Calculated properties

Calculations on a 2D sheet of NbSe2 with WC yield a density of states N(E) averaged over approximately EF ± 0.2 eV of 0.904 states/eV per atom. Calculations on KYHf2O6 (space group Amm2) with MACE-MPA-0+D3(BJ) (machine-learned potential) yield an enthalpy of formation of -3.45 eV per atom. Calculations on Co4InGa (space group P-6m2) with PET-OMat-S (machine-learned potential) yield an enthalpy of formation of 0.16 eV per atom. Calculations on HfGeO4 (space group I-4m2) with DFT (LDA) yield a me* of 0.52 m₀.